Formula; Symmetry; System; Method; ΔE_ads of undissociated H2 (relaxed and computed with an ML potential) [eV]
MgW6O12; No. 148; (11-20) face; PET-MAD; -0.56